We ran r²SCAN molecular dynamics on the recoil ejection of O from the surface of O-modified Ru(0001) (1.3 O nm⁻² added to the bare surface) (PKA: outermost O with 3 O–Ru bonds to the surface, E_PKA = 6.549 eV, direction: outward normal, cell: 0.76 nm², temperature: 0 K, one trajectory) and found that its highest force resisting the escape of O from the surface is 4.70 eV/Å, its vertical distance risen by O at the point of strongest force is 0.80 angstrom, its off-normal flight angle at the point of O escape is 5 °, its lateral kinetic energy of the O atom as it clears the surface is 0.00 eV, its instantaneous kinetic energy of the substrate atoms as the O breaks clear is 0.26 eV and its max atomic displacement (slab atoms, at the time of O escape) is 0.18 angstrom.